First-principles data

DFT (r2SCAN) gives trigonal Cd2N8Ti9Zn2 (space group P-3m1, #164) a mean surface energy of the equilibrium shape of 0.95 J/m², a share of the equilibrium shape on its main form of face of 66 %, a flatness of the equilibrium shape of 3.74, an elongation of the equilibrium shape of 1, a sphericity of the equilibrium shape of 0.67 and a formation energy of a 5 nm particle of -1.393 eV per atom.

DFT (r2SCAN) gives cubic Cu3Sn4U3 (space group I-43d, #220) (face: (1 0 0)) a mean surface energy of the equilibrium shape of 1.23 J/m², a flatness of the equilibrium shape of 1, an elongation of the equilibrium shape of 1, a sphericity of the equilibrium shape of 0.99, a formation energy of a 5 nm particle of -0.044 eV per atom and a share of the equilibrium shape on {100} of 4 %.

r2SCAN+rVV10 predicts that CsAuUSe3 (space group Cmcm) has a mean surface energy of the equilibrium shape of 0.46 J/m², a share of the equilibrium shape on its main form of face of 40 %, a flatness of the equilibrium shape of 1.46, an elongation of the equilibrium shape of 1.2, a sphericity of the equilibrium shape of 0.88 and a formation energy of a 5 nm particle of -1.147 eV per atom.

DFT (r2SCAN) predicts that cubic Pd7RuSi4 (space group P-43m, #215) has a mean surface energy of the equilibrium shape of 1.45 J/m², a flatness of the equilibrium shape of 1, an elongation of the equilibrium shape of 1, a sphericity of the equilibrium shape of 0.93 and a formation energy of a 5 nm particle of -0.467 eV per atom.

r2SCAN+rVV10 gives tetragonal Ba2La3Zn4 (space group I4/mmm, #139) a mean surface energy of the equilibrium shape of 0.61 J/m², a share of the equilibrium shape on its main form of face of 46 %, a flatness of the equilibrium shape of 1.83, an elongation of the equilibrium shape of 1, a sphericity of the equilibrium shape of 0.85 and a formation energy of a 5 nm particle of -0.074 eV per atom.

r2SCAN+rVV10 predicts that trigonal B4Cd2Zr3 (space group P-3m1, #164) (face: (0 0 1)) has a mean surface energy of the equilibrium shape of 1.82 J/m², a share of the equilibrium shape on its main form of face of 40 %, a flatness of the equilibrium shape of 1.84, an elongation of the equilibrium shape of 1, a sphericity of the equilibrium shape of 0.88 and a formation energy of a 5 nm particle of -0.532 eV per atom.

DFT (r2SCAN) predicts that hexagonal NSi3Ti5 (space group P6_3/mcm, #193) has a mean surface energy of the equilibrium shape of 2.22 J/m², a share of the equilibrium shape on its main form of face of 46 %, a flatness of the equilibrium shape of 1.11, an elongation of the equilibrium shape of 1, a sphericity of the equilibrium shape of 0.97 and a formation energy of a 5 nm particle of -0.862 eV per atom.

r2SCAN+rVV10 predicts that rhombohedral Ag20Au3Ba4Cs2 (space group R3m, #160) has a mean surface energy of the equilibrium shape of 0.28 J/m², a share of the equilibrium shape on its main form of face of 74 %, a flatness of the equilibrium shape of 5.11, an elongation of the equilibrium shape of 1, a sphericity of the equilibrium shape of 0.60 and a formation energy of a 5 nm particle of -0.054 eV per atom.

r2SCAN+rVV10 gives K2SrNi4Ge4 (space group I4/mmm) a mean surface energy of the equilibrium shape of 0.29 J/m², a share of the equilibrium shape on its main form of face of 77 %, a flatness of the equilibrium shape of 6.6, an elongation of the equilibrium shape of 1, a sphericity of the equilibrium shape of 0.54 and a formation energy of a 5 nm particle of -0.228 eV per atom.

DFT (r2SCAN) predicts that tetragonal BFe4Sb2 (space group I4/mcm, #140) has a mean surface energy of the equilibrium shape of 0.46 J/m², a share of the equilibrium shape on its main form of face of 84 %, a flatness of the equilibrium shape of 1, an elongation of the equilibrium shape of 2.69, a sphericity of the equilibrium shape of 0.73 and a formation energy of a 5 nm particle of 0.095 eV per atom.

DFT (r2SCAN) predicts that trigonal C2Sn2Ti2V (space group P-3m1, #164) has a mean surface energy of the equilibrium shape of 0.75 J/m², a share of the equilibrium shape on its main form of face of 50 %, a flatness of the equilibrium shape of 2.16, an elongation of the equilibrium shape of 1, a sphericity of the equilibrium shape of 0.77 and a formation energy of a 5 nm particle of -0.451 eV per atom.

DFT (r2SCAN) gives hexagonal IrLi (space group P-6m2, #187) (face: (0 0 1)) a mean surface energy of the equilibrium shape of 1.76 J/m², a share of the equilibrium shape on its main form of face of 35 %, a flatness of the equilibrium shape of 1.23, an elongation of the equilibrium shape of 1, a sphericity of the equilibrium shape of 0.96 and a formation energy of a 5 nm particle of -0.076 eV per atom.